Relaxed structures from a DFT study of S on C's site at the perfect screw dislocation in SiC (F-43m)

They can include metastable forms and reference structures, such as a clean host or a free molecule. Learned potentials proposed many of the starting structures, and made any amorphous part.

The defect in the dipole's cell (C287SSi288, charge +1, net moment 1 μB), relaxed in r2SCAN:
576
Lattice="16.3671 -15.1168 1.5399 15.8743 15.1168 -1.5401 0 0 12.3218" pbc="T T T"
Si 23.153 7.874 -0.747
C 10.644 7.189 -0.559
C 21.36 7.278 -0.59
Si 10.645 5.302 -0.514
Si 12.427 7.831 -0.456
Si 19.552 10.428 -0.458
C 14.235 4.711 -0.381
C 19.579 4.768 -0.442
Si 16.009 5.362 -0.378
C 16.001 7.248 -0.408
Si 17.779 7.896 -0.438
C 12.424 9.717 -0.424
C 17.771 9.783 -0.395
Si 14.2 10.368 -0.358
Si 14.26 2.825 -0.276
C 14.182 12.254 -0.247
Si 15.944 12.913 -0.218
C 10.922 -0.392 0.046
Si 31.347 0.309 0.022
C 15.884 14.799 -0.024
Si 4.425 0.368 0.07
Si 10.874 -2.28 0.294
C 4.375 2.248 0.3
Si 27.69 2.786 0.327
C 25.904 2.121 0.417
C 9.127 -2.99 0.523
Si 6.149 2.862 0.507
Si 9.094 -4.817 0.601
C 6.146 4.75 0.587
C 23.414 -5.373 0.671
Si 24.063 5.351 0.695
C 24.065 7.235 0.739
C 7.284 -5.361 0.842
Si 7.944 5.324 0.823
C 7.95 7.217 0.784
Si 25.203 -4.752 0.934
C 22.26 4.788 0.92
Si 9.746 7.819 0.941
C 25.197 -2.813 1.017
Si 22.256 2.932 0.995
Si 20.463 7.911 0.988
C 20.461 9.8 1.036
Si 5.424 -2.136 1.146
C 8.271 -0.462 1.12
C 9.805 2.143 1.075
C 11.553 4.685 1.07
Si 13.332 5.328 1.135
Si 18.682 5.391 1.107
C 13.323 7.216 1.101
C 18.679 7.276 1.084
Si 15.102 7.864 1.134
Si 11.534 10.343 1.105
C 3.652 -2.797 1.204
Si 27.003 -2.246 1.218
C 20.489 2.263 1.206
Si 11.575 2.795 1.178
C 16.907 4.742 1.17
C 15.092 9.751 1.174
Si 16.868 10.401 1.173
C 15.162 2.198 1.301
Si 16.926 2.857 1.274
C 16.841 12.287 1.287
Si 20.469 0.383 1.436
C 26.859 -0.371 1.468
C 18.746 -0.285 1.52
Si 9.947 0.265 1.46
Si 15.219 0.313 1.503
C 5.319 -0.256 1.579
C 13.47 -0.348 1.552
Si 1.756 0.341 1.552
Si 28.669 0.287 1.552
Si 13.513 -2.233 1.743
C 15.411 -12.921 1.751
Si 17.178 -12.267 1.774
C 11.752 -2.887 1.85
C 17.077 -2.829 1.76
Si 18.829 -2.163 1.767
C 28.604 2.166 1.813
Si 3.477 2.872 1.843
C 17.153 -10.381 1.88
Si 13.576 -9.792 1.917
Si 18.927 -9.743 1.943
Si 15.344 -7.256 1.919
C 15.335 -5.368 1.881
Si 17.107 -4.717 1.88
C 11.793 -10.44 1.983
C 13.566 -7.904 1.955
C 18.917 -7.854 1.969
C 20.693 -5.34 2.022
Si 11.762 -4.771 1.957
S 22.536 -2.774 1.995
Si 8.181 -2.249 2.009
Si 9.984 -7.284 2.122
Si 20.696 -7.246 2.068
C 9.985 -5.406 2.121
Si 7 0.442 2.108
C 7.055 2.306 2.1
Si 24.986 2.811 2.097
Si 22.508 -4.98 2.193
C 24.981 4.698 2.162
Si 23.156 7.882 2.333
Si 6.378 -4.694 2.445
C 8.861 4.692 2.435
C 26.115 -5.41 2.486
C 6.386 -2.793 2.54
Si 23.126 0.448 2.479
C 23.178 2.306 2.492
Si 8.861 2.799 2.498
Si 21.361 5.4 2.501
C 10.64 7.205 2.525
C 21.363 7.281 2.494
C 19.58 4.77 2.639
Si 10.648 5.312 2.568
Si 12.425 7.837 2.625
Si 17.778 7.894 2.642
Si 19.55 10.423 2.622
Si 24.594 -2.165 2.68
Si 19.588 2.892 2.743
C 14.23 4.707 2.699
Si 16.006 5.359 2.702
C 15.999 7.246 2.672
C 12.418 9.726 2.659
C 17.77 9.78 2.685
Si 14.196 10.373 2.724
C 27.895 -2.886 2.754
Si 2.732 -2.173 2.81
C 12.479 2.162 2.779
C 17.827 2.233 2.833
Si 14.252 2.819 2.805
C 14.173 12.26 2.839
Si 29.66 -2.232 2.851
Si 15.939 12.916 2.866
C 29.601 -0.346 3.041
C 21.437 -0.239 3.012
Si 12.53 0.281 3.041
Si 17.862 0.349 3.031
C 10.729 -0.375 3.131
C 2.632 -0.291 3.06
C 16.122 -0.316 3.069
Si 26.103 0.299 3.147
Si 31.355 0.312 3.085
Si 4.367 0.359 3.143
C 15.871 14.801 3.062
C 18.078 -12.89 3.292
Si 14.507 -12.297 3.325
C 14.415 -2.863 3.298
Si 16.171 -2.2 3.264
C 14.478 -10.409 3.434
Si 16.255 -9.76 3.429
C 18.015 -5.336 3.448
Si 14.435 -4.748 3.412
C 19.755 -2.802 3.381
Si 10.831 -2.251 3.374
C 4.373 2.25 3.382
Si 27.708 2.808 3.419
C 19.828 -10.36 3.491
C 16.244 -7.872 3.461
Si 12.67 -7.282 3.513
Si 18.02 -7.229 3.494
C 12.665 -5.399 3.482
Si 19.789 -4.699 3.521
C 24.416 -0.436 3.497
C 25.934 2.159 3.521
Si 10.896 -9.803 3.569
Si 21.609 -9.74 3.634
C 10.89 -7.923 3.616
C 21.609 -7.855 3.644
C 9.044 -2.819 3.598
Si 21.443 -2.048 3.64
Si 6.139 2.918 3.599
Si 9.065 -4.742 3.679
C 6.142 4.779 3.676
Si 23.412 -7.294 3.825
C 23.424 -5.4 3.788
Si 24.059 5.346 3.774
C 24.063 7.231 3.816
C 7.28 -5.344 3.923
Si 7.947 5.33 3.91
C 7.952 7.218 3.874
Si 25.244 -4.835 4.015
C 22.264 4.759 4.005
Si 9.747 7.819 4.043
C 25.313 -3 4.136
Si 22.268 2.878 4.084
Si 20.458 7.91 4.068
C 20.453 9.793 4.118
Si 5.425 -2.157 4.224
C 9.785 2.116 4.178
C 11.547 4.675 4.151
C 16.905 4.742 4.25
Si 13.329 5.324 4.215
Si 18.679 5.391 4.188
C 13.322 7.213 4.18
C 18.676 7.274 4.164
Si 15.102 7.863 4.214
Si 11.529 10.337 4.201
C 3.651 -2.808 4.282
Si 27.057 -2.273 4.331
C 20.49 2.267 4.285
Si 11.565 2.78 4.265
C 15.093 9.751 4.253
Si 16.87 10.403 4.252
C 15.16 2.198 4.377
Si 16.923 2.857 4.352
C 16.845 12.29 4.366
Si 20.525 0.402 4.522
C 13.467 -0.352 4.599
C 27.058 -0.385 4.559
C 5.26 -0.29 4.636
C 18.774 -0.279 4.598
Si 1.754 0.342 4.644
Si 15.213 0.312 4.564
Si 28.755 0.288 4.639
Si 6.98 0.415 4.624
Si 9.899 0.24 4.718
C 15.414 -12.919 4.828
C 17.074 -2.827 4.844
Si 13.507 -2.237 4.81
Si 17.181 -12.265 4.853
C 11.747 -2.894 4.906
Si 18.827 -2.164 4.864
C 28.626 2.169 4.894
Si 3.476 2.875 4.927
C 17.156 -10.378 4.96
Si 13.581 -9.784 5.001
Si 18.932 -9.737 5.023
C 13.569 -7.899 5.038
C 18.925 -7.848 5.049
Si 15.346 -7.253 5.002
C 15.335 -5.366 4.964
Si 11.76 -4.776 5.025
Si 17.107 -4.717 4.963
C 11.802 -10.426 5.068
Si 20.706 -7.224 5.15
C 20.703 -5.33 5.097
C 22.498 -2.826 5.128
Si 9.983 -7.286 5.184
C 9.982 -5.408 5.17
Si 22.488 -4.724 5.242
C 24.399 -0.468 5.162
C 7.044 2.238 5.159
Si 24.964 2.808 5.184
C 24.971 4.697 5.245
Si 8.173 -2.301 5.266
Si 23.153 7.873 5.414
Si 6.367 -4.708 5.534
Si 24.314 -2.294 5.523
C 8.853 4.685 5.516
C 26.111 -5.414 5.602
C 6.367 -2.821 5.643
C 8.263 -0.472 5.607
C 23.164 2.245 5.592
Si 8.841 2.791 5.577
Si 10.646 5.302 5.65
Si 21.357 5.402 5.571
C 10.645 7.187 5.606
C 21.36 7.278 5.57
C 19.578 4.769 5.718
Si 12.427 7.829 5.707
Si 17.779 7.898 5.722
C 12.424 9.715 5.741
Si 19.552 10.428 5.703
Si 19.584 2.891 5.821
C 14.234 4.712 5.779
Si 16.008 5.363 5.782
C 16 7.249 5.753
C 17.771 9.784 5.766
Si 14.199 10.367 5.805
C 27.895 -2.894 5.871
Si 2.737 -2.167 5.889
C 12.496 2.166 5.86
C 17.821 2.233 5.911
Si 14.258 2.826 5.884
C 14.183 12.253 5.921
Si 15.944 12.913 5.946
Si 29.656 -2.234 5.952
C 2.663 -0.283 6.144
C 16.104 -0.314 6.144
C 21.38 -0.289 6.099
Si 12.612 0.28 6.118
Si 17.856 0.35 6.099
Si 26.036 0.252 6.05
Si 23.101 0.428 6.128
C 15.884 14.799 6.14
C 10.92 -0.393 6.206
C 29.6 -0.349 6.157
Si 31.35 0.311 6.186
Si 4.425 0.37 6.232
Si 16.16 -2.2 6.343
C 18.076 -12.888 6.374
Si 14.516 -12.29 6.407
C 14.401 -2.859 6.377
C 14.485 -10.405 6.514
Si 16.259 -9.758 6.51
C 16.247 -7.871 6.541
C 18.014 -5.339 6.528
Si 14.429 -4.745 6.492
C 19.766 -2.808 6.457
Si 10.873 -2.28 6.453
Si 21.537 -2.153 6.545
C 4.376 2.25 6.461
Si 27.692 2.788 6.489
C 19.83 -10.355 6.573
Si 12.665 -7.278 6.594
Si 18.023 -7.227 6.572
C 12.656 -5.392 6.563
Si 19.789 -4.698 6.593
C 25.909 2.122 6.578
Si 10.889 -9.799 6.65
Si 21.609 -9.723 6.723
C 10.881 -7.91 6.697
C 21.611 -7.839 6.726
C 9.126 -2.991 6.683
Si 6.149 2.866 6.668
C 6.146 4.754 6.748
C 23.404 -5.348 6.84
Si 9.094 -4.817 6.762
Si 23.404 -7.246 6.892
Si 24.062 5.351 6.856
C 7.946 7.228 6.942
C 24.064 7.235 6.9
C 7.284 -5.361 7.003
Si 7.941 5.335 6.983
Si 25.191 -4.747 7.091
C 22.258 4.788 7.079
Si 9.741 7.826 7.101
Si 20.463 7.911 7.148
C 25.172 -2.819 7.176
C 9.805 2.142 7.236
Si 22.253 2.932 7.153
C 11.554 4.684 7.232
C 18.678 7.278 7.244
C 20.461 9.801 7.197
Si 5.424 -2.135 7.306
C 8.27 -0.462 7.281
Si 11.575 2.795 7.339
C 16.906 4.743 7.33
Si 13.332 5.328 7.296
Si 18.68 5.394 7.267
C 13.324 7.215 7.262
Si 15.103 7.863 7.296
C 15.093 9.749 7.335
Si 11.523 10.343 7.266
Si 16.869 10.401 7.334
C 3.652 -2.797 7.365
Si 26.966 -2.248 7.395
C 20.486 2.26 7.358
Si 16.922 2.858 7.432
C 16.842 12.286 7.449
C 15.159 2.199 7.46
C 26.857 -0.373 7.632
Si 9.947 0.264 7.621
Si 20.471 0.374 7.586
C 5.319 -0.255 7.74
C 13.466 -0.348 7.711
C 18.74 -0.287 7.675
Si 1.756 0.341 7.714
Si 15.214 0.313 7.661
Si 28.663 0.284 7.715
C 15.414 -12.919 7.913
Si 17.18 -12.264 7.936
C 17.069 -2.83 7.916
Si 13.507 -2.234 7.901
Si 18.828 -2.172 7.921
C 17.157 -10.377 8.041
C 15.332 -5.368 8.041
Si 17.104 -4.717 8.038
C 11.748 -2.888 8.009
C 28.603 2.164 7.975
Si 3.477 2.875 8.004
C 11.794 -10.439 8.144
Si 13.577 -9.791 8.079
Si 18.932 -9.733 8.104
C 13.566 -7.904 8.116
C 18.926 -7.844 8.13
Si 15.344 -7.256 8.08
Si 11.761 -4.772 8.117
Si 20.709 -7.21 8.228
C 20.706 -5.317 8.177
C 22.504 -2.792 8.205
Si 8.18 -2.249 8.17
Si 9.984 -7.284 8.283
C 9.984 -5.406 8.282
Si 22.495 -4.699 8.316
Si 7 0.443 8.268
C 7.055 2.308 8.26
Si 24.98 2.809 8.26
C 24.979 4.698 8.323
Si 23.156 7.883 8.494
C 26.108 -5.408 8.645
Si 6.378 -4.694 8.606
Si 23.113 0.453 8.638
C 8.862 4.694 8.592
C 6.386 -2.793 8.701
C 23.17 2.313 8.65
Si 8.862 2.8 8.657
Si 10.647 5.314 8.728
Si 21.36 5.401 8.661
C 10.64 7.207 8.684
C 21.363 7.281 8.654
Si 24.301 -2.246 8.761
C 19.578 4.773 8.796
C 16 7.245 8.834
Si 12.424 7.837 8.785
Si 17.778 7.894 8.803
C 12.416 9.724 8.817
C 17.771 9.78 8.846
Si 19.551 10.422 8.783
C 27.879 -2.888 8.915
C 12.479 2.162 8.941
Si 19.584 2.896 8.893
C 14.231 4.706 8.86
Si 16.006 5.359 8.863
Si 14.194 10.371 8.884
Si 2.733 -2.174 8.971
Si 29.647 -2.234 9.014
C 17.822 2.235 8.989
Si 14.252 2.818 8.966
C 14.171 12.258 8.996
Si 15.937 12.914 9.025
C 21.421 -0.241 9.146
C 2.633 -0.291 9.221
C 16.113 -0.316 9.225
C 29.595 -0.349 9.204
Si 12.53 0.28 9.202
Si 31.35 0.31 9.247
Si 17.852 0.351 9.179
C 15.869 14.799 9.223
C 10.729 -0.376 9.292
Si 26.066 0.269 9.299
Si 4.368 0.359 9.304
Si 16.157 -2.201 9.414
C 18.078 -12.889 9.454
Si 14.505 -12.298 9.486
C 14.406 -2.865 9.455
C 19.745 -2.8 9.518
Si 10.831 -2.251 9.535
C 4.373 2.25 9.542
C 14.478 -10.41 9.595
Si 16.255 -9.76 9.589
C 16.244 -7.872 9.621
C 12.663 -5.4 9.643
C 18.01 -5.336 9.607
Si 14.432 -4.749 9.572
Si 21.503 -2.115 9.553
C 24.381 -0.459 9.631
Si 27.698 2.799 9.578
C 19.83 -10.356 9.652
Si 10.894 -9.804 9.73
Si 12.668 -7.283 9.674
Si 18.021 -7.227 9.651
Si 19.784 -4.691 9.661
C 25.923 2.146 9.681
Si 21.609 -9.73 9.792
C 10.889 -7.924 9.777
C 21.609 -7.846 9.801
Si 9.064 -4.742 9.84
C 9.044 -2.819 9.76
Si 6.138 2.919 9.758
C 6.141 4.78 9.834
C 23.407 -5.362 9.921
Si 24.058 5.346 9.934
Si 23.4 -7.252 9.964
C 7.951 7.222 10.017
C 24.063 7.232 9.977
C 7.28 -5.343 10.084
Si 7.946 5.334 10.062
Si 25.217 -4.818 10.165
C 25.249 -2.989 10.247
Si 22.263 2.881 10.239
C 22.262 4.762 10.166
Si 9.744 7.826 10.198
Si 20.459 7.909 10.23
C 9.786 2.116 10.338
C 11.547 4.676 10.311
Si 18.68 5.39 10.348
C 13.322 7.213 10.34
C 18.677 7.274 10.326
C 20.454 9.793 10.28
C 3.652 -2.808 10.443
Si 5.425 -2.157 10.385
C 20.481 2.277 10.431
Si 11.565 2.781 10.426
C 16.906 4.742 10.411
Si 13.329 5.324 10.376
Si 15.102 7.863 10.374
C 15.093 9.75 10.412
Si 11.526 10.338 10.355
Si 16.87 10.402 10.412
Si 27.003 -2.278 10.467
C 15.161 2.198 10.539
Si 16.924 2.857 10.512
C 16.844 12.289 10.525
Si 20.504 0.416 10.627
C 27.04 -0.391 10.714
C 18.758 -0.276 10.743
Si 15.213 0.311 10.724
C 13.467 -0.352 10.761
C 5.261 -0.291 10.796
Si 1.753 0.34 10.804
Si 28.739 0.281 10.796
Si 6.981 0.415 10.784
Si 9.9 0.24 10.879
C 15.412 -12.921 10.99
Si 17.179 -12.267 11.013
C 17.053 -2.828 10.991
Si 13.507 -2.237 10.971
Si 18.794 -2.16 10.968
C 17.155 -10.38 11.121
C 15.332 -5.368 11.124
Si 17.102 -4.718 11.118
C 11.747 -2.894 11.067
C 28.62 2.164 11.054
Si 3.475 2.872 11.087
C 11.798 -10.432 11.228
Si 13.578 -9.788 11.161
Si 18.931 -9.738 11.183
C 13.567 -7.901 11.199
C 18.923 -7.849 11.209
Si 15.344 -7.255 11.161
Si 11.76 -4.776 11.186
C 22.485 -2.823 11.241
Si 9.982 -7.287 11.345
Si 20.705 -7.223 11.304
C 9.982 -5.408 11.331
C 20.697 -5.329 11.253
C 24.375 -0.467 11.308
C 7.044 2.238 11.318
Si 24.961 2.805 11.34
Si 22.478 -4.718 11.379
Si 8.174 -2.301 11.427
C 24.969 4.696 11.405
Si 6.367 -4.708 11.695
Si 24.295 -2.289 11.654
Si 8.841 2.792 11.736
C 8.852 4.686 11.672
Si 21.358 5.402 11.733
C 26.106 -5.405 11.757
C 6.368 -2.821 11.804
C 8.264 -0.472 11.768
C 23.159 2.25 11.753
C 27.886 -2.894 12.008
Si 2.737 -2.168 12.05
C 12.498 2.166 12.022
Si 19.586 2.889 11.98
Si 29.651 -2.236 12.101
C 17.824 2.233 12.072
C 21.339 -0.212 12.216
Si 26.024 0.249 12.202
Si 21.323 -2.028 12.346
C 29.595 -0.351 12.314
C 2.663 -0.285 12.305
C 16.107 -0.314 12.307
Si 12.614 0.281 12.28
Si 17.857 0.35 12.255
Si 23.092 0.435 12.272
C 18.075 -12.89 12.535
C 14.403 -2.859 12.539
Si 16.161 -2.199 12.502
Si 14.511 -12.294 12.567
C 19.696 -2.812 12.578
C 14.482 -10.409 12.675
C 19.828 -10.359 12.733
Si 16.256 -9.761 12.67
C 16.244 -7.873 12.702
Si 18.019 -7.231 12.73
C 12.656 -5.393 12.724
C 18.01 -5.341 12.689
Si 14.43 -4.746 12.654
Si 19.779 -4.705 12.735
Si 10.888 -9.801 12.81
Si 12.664 -7.279 12.755
Si 21.607 -9.732 12.881
C 10.88 -7.912 12.858
C 21.608 -7.846 12.885
Si 23.412 -7.278 13.041
